{"compound": "SiO₂(101) (α-cristobalite, 4.9 single silanols/nm²)", "system": "reaction O-SiH3* + HCOOH → O-SiH2(O2CH)* + H2 (co-reactant's ligand exchange; following O-H* + SiH3(NiPr2) → O-SiH3* + HNiPr2; the grafted Si is bonded to one O of the surface), 1.63 nm² cell", "method": "HSE06-D3(BJ)//r²SCAN+rVV10", "remark": "r2SCAN+rVV10 missed its lab check on barriers", "barrier height ΔE‡ referenced to the adsorbed reactant state [eV]": 1.33, "ΔE‡ relative to separated reactants [eV]": 0.58, "back-reaction barrier from the surface-bound products [eV]": 1.40}
{"compound": "tetragonal BaTiO₃(001) thin film (space group P4mm) with platinum (001) top and bottom electrodes shorted together", "system": "17 cation planes thick, ending in TiO2, fcc Pt strained to fit the film, abrupt single-domain model, with Nb in place of all the outermost cations at its top interface, polarized toward the top interface, reached by spontaneous reversal from the opposite polarity, planes counted from the interface that the polarization points away from", "method": "r²SCAN+rVV10", "remark": "not checked against measurements", "out-of-plane polar offset Δz(cation–anion) at cation plane 1 [Å]": 0.06, "out-of-plane polar offset Δz(cation–anion) at cation plane 2 [Å]": 0.14, "out-of-plane polar offset Δz(cation–anion) at cation plane 3 [Å]": 0.15, "out-of-plane polar offset Δz(cation–anion) at cation plane 4 [Å]": 0.14, "out-of-plane polar offset Δz(cation–anion) at cation plane 5 [Å]": 0.15, "out-of-plane polar offset Δz(cation–anion) at cation plane 6 [Å]": 0.14}
{"compound": "amorphous In-Zn oxide (In:Zn = 1:1)", "system": "In atom (with a share of the trapped electrons; neighbours O at 2.12, 2.13, 2.14 and 2.24 Å; nearest metal Zn at 2.66 Å; 3.12 Å from the defect) at interstitial H (charge -1; as a hydroxyl; nearest metals In at 2.5 Å, In at 2.7 Å, In at 2.8 Å, In at 2.8 Å and In at 3.1 Å)", "method": "r²SCAN ΔSCF", "remark": "not checked against measurements; a learned potential made the glass; it may ionize in a larger cell; metals trap two of the electrons, and in HSE06 such forms are almost never as stable as charge +1; without the cell's charged background, about 0.2 eV higher per unit of positive charge", "indium 3d core-level binding energy minus its mean value in the film without defects [eV]": -0.74}
{"compound": "polar o-phase of ZrO₂ (Pca2₁)", "system": "(101) film at +2% biaxial strain, uniform polarization reversal with oxygen crossing the cation planes, through Pbcm", "method": "r²SCAN", "remark": "the same calculation in r2SCAN+rVV10 missed its lab check; real films switch at far lower fields", "forward-switching intrinsic Ec, from the steepest gradient of the energy–polarization path [MV/cm]": 16.5, "Ec (intrinsic, max. path slope, backward) [MV/cm]": 16.5}